DFT results

hybrid DFT (HSE06) run on BaAg2SnS4 in I222 (remark: without LO-TO splitting) finished: highest phonon wavenumber at q = 0 (without LO–TO splitting) = 355 cm⁻¹
DFT (r2SCAN) run on YSc2InN4 in R3m (remark: doubtful) finished: harmonic average of the effective mass of holes over crystal directions = 0.425 m_0
PBEsol+D3(BJ) run on tetragonal Na2 S4 Sn1 Zn1 in No. 121 finished: lowest Γ-point phonon frequency excluding acoustic modes (imaginary reported as negative) = 54.73 cm⁻¹
WC run on monoclinic Ag1 F6 V1 in No. 12, +1% uniaxial strain parallel to [010] finished: theoretical minimum direct band gap = 1.025 eV
DFT (PBEsol) run on hexagonal Cu1 In1 La2 Si2 in No. 187 finished: ν_VRH = 0.251, longitudinal wave velocity of the polycrystalline aggregate = 4.762 km/s, S-wave velocity of the polycrystalline material = 2.745 km/s, θD from elastic constants = 320.3 K
PET-OMat-S (machine-learned potential) run on cubic Fe4 Mg1 V1 in No. 216, with the lattice vectors of MgTiFe4 finished: lowest Γ-point phonon frequency excluding acoustic modes (imaginary reported as negative) = 153.7 cm⁻¹
hybrid DFT (HSE06) run on monoclinic Ga2 S2 Se1 in No. 9, -1% equibiaxial strain in (001) (remark: without LO-TO splitting) finished: highest phonon wavenumber at q = 0 (without LO–TO splitting) = 404 cm⁻¹
PET-OMat-S (machine-learned potential) run on monoclinic Cd1 Pb1 Se4 Sn2 in No. 12 finished: average volume per atom = 27.5 A^3/atom
PET-OMAD-S+D3(BJ) (machine-learned potential) run on hexagonal Ga2 Se1 Te1 in No. 187, -2.4% uniaxial strain parallel to [11-20] finished: energy difference ΔE with respect to the unstrained lattice = 3.582 meV/atom, uniaxial stress (tension positive) = -1.930 GPa
optB88-vdW run on L21 TiCu2Al finished: electronic DOS in a window of about ±0.2 eV centered on the Fermi energy = 0.437 states/eV per atom, mean Fermi velocity ⟨vF⟩ = 4.877 10⁵ m/s
DFT (PBEsol) run on YHfZn2 in P4/mmm finished: average volume per atom = 19.4 A^3/atom
DFT (PBEsol) run on BeCd3SeTe3 in P3m1 finished: harmonic average of the effective mass of holes over crystal directions = 0.222 m_0, GH = 16.43 GPa, E_VRH = 44.07 GPa, elastic stiffness coefficient c11 = 65.21 GPa, elastic stiffness coefficient c12 = 34.44 GPa
HISS run on rhombohedral Al1 As1 Ga3 P3 in No. 160 finished: average volume per atom = 20.7 A^3/atom
SevenNet-l3i5 (machine-learned potential) run on hexagonal As1 B1 Cd3 O3 in No. 194 finished: elastic stiffness coefficient c44 = 15.38 GPa, ν_VRH = 0.342, longitudinal wave velocity of the polycrystalline aggregate = 3.999 km/s, S-wave velocity of the polycrystalline material = 1.958 km/s, θD from elastic constants = 261.6 K
SevenNet-l3i5 (machine-learned potential) run on tetragonal Al2 Si1 Zr1 in No. 139 (remark: without LO-TO splitting) finished: highest phonon wavenumber at q = 0 (without LO–TO splitting) = 360 cm⁻¹
DFT (PBEsol) run on Cu7Al in Fm-3m finished: formation energy = -0.10 eV/atom
hybrid DFT (HSE06) run on hexagonal Nb1 Pd1 Si1 in No. 194 finished: lowest Γ-point phonon frequency excluding acoustic modes (imaginary reported as negative) = -93.86 cm⁻¹
PET-MAD-S 1.6 (machine-learned potential) run on cubic Cd1 Na1 P1 in No. 216 (remark: without LO-TO splitting) finished: highest phonon wavenumber at q = 0 (without LO–TO splitting) = 253 cm⁻¹
TM run on tetragonal Al2 Ga1 Lu2 N5 in No. 119 finished: electron band mass = 0.26 m_0
DFT (r2SCAN) run on hexagonal B4 Ca1 Zr1 in No. 191 finished: theoretical density = 4.306 g/cc, mean nearest-neighbour distance = 2.115 Å, a = 3.199 Å, unit-cell edge length c = 7.595 Å, mean distance d_avg of the 12 nearest atoms from the Zr site = 2.537 Å
rev-vdW-DF2 run on V3S2 in I4/mmm, on the lattice of Ta3S2 finished: electronic DOS in a window of about ±0.2 eV centered on the Fermi energy = 0.916 states/eV per atom
DFT (PBEsol) run on CdHgZnS3 in Imm2 finished: theoretical E_gap = 0.60 eV
DFT (PBEsol) run on Cd2Sn2AsSb3 in C2 finished: formation energy = -0.01 eV/atom
DFT (r2SCAN) run on trigonal Al2 La1 Pt2 Sc1 in No. 164, P = 4 GPa finished: lowest Γ-point phonon frequency excluding acoustic modes (imaginary reported as negative) = 75.10 cm⁻¹
DFT (PBEsol) run on rhombohedral In2 N4 Sc1 Y1 in No. 166 finished: formation energy = -0.90 eV/atom
DFT (PBEsol) run on TaRh2Al3 in P4mm, on the lattice of TaAg2Al3 finished: theoretical E_gap = 0.00 eV
rSCAN run on tetragonal Al1 Ga2 N1 P2 in No. 119 finished: harmonic average of the effective mass of holes over crystal directions = 0.297 m_0
DFT (r2SCAN) run on monoclinic B3 In1 P2 Sb2 in No. 5 finished: a = 11.36 Å, cell parameter along the b axis = 5.247 Å, unit-cell edge length c = 5.285 Å, theoretical density = 5.293 g/cc, mean nearest-neighbour distance = 2.137 Å, cell angle beta (conventional cell) = 115.6 deg
DFT (r2SCAN) run on tetragonal In1 Ir1 Rh1 Ti1 in No. 119, +1% equibiaxial strain in (001) finished: strain perpendicular to the (001) plane = -1.036 %
DFT (r2SCAN) run on TiRuWN3 in P-6 finished: electronic DOS in a window of about ±0.2 eV centered on the Fermi energy = 0.451 states/eV per atom, direction-averaged Drude plasma frequency = 3.599 eV, ab-plane unscreened plasma frequency = 3.050 eV, c-axis Drude plasma frequency = 4.501 eV, direction-averaged ρλ = 13.61 10⁻¹⁶ Ω m², ρλ perpendicular to the c-axis = 21.20 10⁻¹⁶ Ω m²
DFT (r2SCAN) run on LiSr2NTe in P4/mmm finished: formation energy = -1.19 eV/atom
MS2 run on trigonal K4 S1 Se3 in No. 156 finished: average volume per atom = 33.4 A^3/atom